monoclinic HfO$_{2}$, substitutional Ba impurity at the Hf site adjacent to a substitutional Nb impurity at the Hf site, charge -1, atom: Nb with 7 O at 1.87 to 2.37 Å, part of the defect / r2SCAN ΔSCF (remark: such values missed their lab check, which had only other elements) / core-level Nb 3d binding-energy shift (relative to Nb on Hf's site at charge +1): -0.75 eV / initial-state part of the Nb 3d shift (relative to Nb on Hf's site at charge +1): -0.79 eV / final-state (screening) part of the Nb 3d shift (relative to Nb on Hf's site at charge +1): 0.04 eV